| crystal | space group | system | functional | remark | result |
|---|---|---|---|---|---|
| sinoite (Si2N2O) | - | Cr on the Si site (Cr(Si)), ground-state structure at each charge state q | HSE | the supercell may bias an open shell's anisotropy; not checked against measurements | change in formation energy at a hydrostatic volume change of -1.5% (charge 0) 66 meV; change in formation energy at a hydrostatic volume change of +1.5% (charge 0) -76 meV; change in formation energy at -2% biaxial strain in the (001) plane (charge 0) 156 meV; change in formation energy at +2% biaxial strain in the (001) plane (charge 0) -244 meV; change in formation energy at -1% strain under uniaxial stress along [100] (charge 0) 56 meV; change in formation energy at +1% strain under uniaxial stress along [100] (charge 0) -62 meV |
| clean GaN(000-1)-(2×2) with Ga adatoms | - | reaction C3H8(g) → CH(CH3)2* + H* (dissociative adsorption; CH(CH3)2 goes to the Ga adatom and H to the N rest atom) at an adatom and the nearest rest atom (bare Ga and bare N), slab model with a 1.05 nm² lateral cell | transition-state theory on HSE06-D3(BJ)//r2SCAN+rVV10 | r2SCAN+rVV10 missed its lab check on barriers | log10 of the rate of crossing the barrier in s⁻¹ (from the gas at 1 Torr, per free site, 700 °C) -0.9; log10 of the rate of crossing the barrier in s⁻¹ (from the gas at 1 Torr, per free site, 900 °C) -0.3; log10 of the rate of crossing the barrier in s⁻¹ (from the gas at 1 Torr, per free site, 1100 °C) 0.1; log10 of the rate constant of crossing the barrier in s⁻¹ (from the adsorbed state, 700 °C) 7.2; log10 of the rate constant of crossing the barrier in s⁻¹ (from the adsorbed state, 900 °C) 8.1; log10 of the rate constant of crossing the barrier in s⁻¹ (from the adsorbed state, 1100 °C) 8.7 |
| Br2-adsorbed hydroxylated anatase TiO2 (001) surface, 4.7 terminal OH groups/nm² | - | adsorbed without dissociation, 0.78/nm² | ωB97M-V//r2SCAN+rVV10 | not checked against measurements; the real surface's reconstruction is left out | adsorption energy (negative if bound) -0.28 eV |
| amorphous SiO2 with 4.1 Si-CH3 per nm² | - | surface O atom (bonded to 2 Si; 2.8 Å below the adsorbate-free surface's top heavy atom) beside reacted hexafluorobutadiene (split into C5H3F5 (with CH3 from the slab, with no bond to the surface) and F (on Si)), coverage 0.69 per nm² | HSE06 ΔSCF on r2SCAN+rVV10 geometries | its lab check passed, but had no case like this; one small patch, and a learned potential made the glass; other products may be lower | core-level O 1s binding energy (from the vacuum level of the adsorbate-free surface, calibrated to one measured line) 537.39 eV; core-level O 1s binding-energy shift (relative to the substrate's own line) 0.11 eV |
| N_O defect in a-In-Zn-O (In/Zn = 1/1) | - | site: O, original first shell: 3 Zn at 1.92/1.96/2.04 Å + 1 In at 2.21 Å | HISS | a learned potential made the glass; not checked against measurements, and a related check on crystals missed; a single hole may be bound too weakly; one site in one model; includes a lasting rearrangement of the glass | transition level below conduction band (+1/0) 0.20 eV; transition level above valence band (+1/0) 2.65 eV |
| cubic SiC | F-43m, no. 216 | Al_C at the (111) intrinsic stacking fault, charge q = -1, vs. the same site in the bulk on the polar fault's lower-energy side | PBEsol on rescaled r2SCAN geometries (VASP) | not checked against measurements; uncertain by about 0.01 eV from the potential step across the fault | site energy (0.3 Å from the fault's middle towards the anion face, in hexagonal stacking) 0.133 eV; site energy (2.2 Å from the fault's middle towards the cation face, in hexagonal stacking) 0.278 eV; site energy (2.8 Å from the fault's middle towards the anion face, in cubic stacking) 0.018 eV |
| Ge(GeH3)3–OH + H3PO4 reaction in water (Ge–O cleavage, cluster model of Ge) | - | associative pathway, 3 additional explicit waters, etchant concentration 1 mol/L | ωB97M-V/SMD//B3LYP-D4 | this method missed its lab check | electronic energy of the reactant complex relative to the separated reactants -57.1 kJ/mol; electronic energy of the intermediate relative to the separated reactants (adduct) -44.8 kJ/mol; electronic energy of the second transition state relative to the separated reactants (Ge-O breaks) -31.6 kJ/mol; electronic energy of the product complex relative to the separated reactants -71.5 kJ/mol |
| F-43m phase of SiGe with P-for-Ge substitution at 6.25% of the Ge positions (doping level 1.5×10²¹ cm⁻³) | - | ordered alloy, neutral dopants in a periodic supercell, undoped r2SCAN lattice parameters | r²SCAN | not checked against measurements | change from spin-orbit coupling in the Fermi level's depth in the band (undoped host with as many electrons in rigid bands) 0.000 eV |
| V_O–2F complex near the interface of a-Al2O3 on a-InGaZnO4 | - | 0.6 Å deep in a-Al2O3, measured from interface 1 | r²SCAN | one site in one model; a lower structure may be missing; includes a wider rearrangement of the stack; not checked against measurements | binding energy (positive if bound) relative to 2 free F atoms (Fermi level at the VBM of amorphous InGaZnO4) 5.83 eV; binding energy (positive if bound) relative to 2 free F atoms (Fermi level at mid-gap of amorphous InGaZnO4) 7.34 eV; binding energy (positive if bound) relative to 2 free F atoms (Fermi level at the CBM of amorphous InGaZnO4) 8.85 eV |
| a-InGaZnO (In:Ga:Zn = 2:1:1) | - | In atom (neighbours O at 2.18, 2.21, 2.27, 2.32, 2.34 and 2.45 Å; nearest metal Zn at 3.03 Å; 4.38 Å from the defect) at an O vacancy (charge +1; the missing O was bonded to 1 In and 2 Ga; nearest metals Ga at 1.8 Å, In at 2.0 Å, Ga at 2.2 Å, Zn at 3.4 Å and In at 3.6 Å) | r²SCAN | not checked against measurements; a learned potential made the glass; this method's Ga and In couplings were 30 to 70% too small in two measured radicals; the isotropic part lacks core polarization; this form is never the stable one in HSE06 | isotropic ¹¹⁵In hyperfine coupling 135 MHz; principal ¹¹⁵In hyperfine value (smallest in size) 134 MHz; principal ¹¹⁵In hyperfine value (middle in size) 134 MHz; principal ¹¹⁵In hyperfine value (largest in size) 138 MHz |
| a-InGaZnO (In:Ga:Zn = 5:1:3) | - | O atom (bonded to 2 In and 2 Zn; 3.31 Å from the defect) at an O vacancy holding two H (charge 0; as two H on metals; the missing O was bonded to 2 In and 1 Zn; nearest metals In at 2.1 Å, In at 2.1 Å, Zn at 2.2 Å, In at 3.2 Å and Zn at 3.2 Å) | r²SCAN | not checked against measurements; a learned potential made the glass; with the core hole its sign may differ | initial-state O 1s binding-energy shift (relative to its element's mean in the defect-free film) 0.22 eV; initial-state O 1s binding-energy shift (relative to the same atom without the defect) 0.03 eV |
| the gas-phase dissociation InMe2Ph → InMe2 + Ph | - | - | ωB97M-V//ωB97X-D3(BJ) | not checked against measurements | bond dissociation energy at 0 K 3.22 eV |
| the gas-phase dissociation AlH(NMe2)⁻ → AlH⁻ + NMe2 | - | - | ωB97M-V//ωB97X-D3(BJ) | not checked against measurements | dissociation energy at 0 K 3.39 eV |
| a-InGaZnO4 cooled at a rate of 270 × 10¹² K/s | - | O atom (neighbours Ga at 1.88 Å (which has 4 O), Ga at 1.89 Å (4 O), Ga at 2.01 Å (4 O); 2.16 Å from the defect) at an O vacancy holding one H (charge +1; as H on metal; the missing O was bonded to 2 In and 2 Ga; nearest metals Ga at 1.8 Å, In at 2.1 Å, Ga at 2.3 Å, In at 2.5 Å and In at 3.6 Å) | LAK ΔSCF on r2SCAN geometries | not checked against measurements; a learned potential made the glass; without the cell's charged background, about 0.2 eV higher per unit of positive charge | core-level O 1s binding-energy shift (relative to its element's mean in the defect-free film) 0.74 eV |
| (2×1) Si(001) with H termination everywhere else | - | band of the symmetric B-H stretch of BH2 bonded to Ge and Si (one mode per cell) at the reacting site after the step B2H6(g) → BH3* + BH3(g) (at the two atoms of one dimer (bare Si and bare Ge)), computational cell 2.4 nm² in area | rev-vdW-DF2 | the product may have lower forms | harmonic wavenumber 2473 cm-1 |
| gaseous RuCl(CO) | - | name: carbonylchlororuthenium | PBE0-D3(BJ)//ωB97X-D3(BJ) | not checked against measurements; a ground state's spin is unsure | vertical ionization energy 9.31 eV; adiabatic ionization energy 8.55 eV; vertical electron affinity 2.25 eV; adiabatic electron affinity 2.45 eV |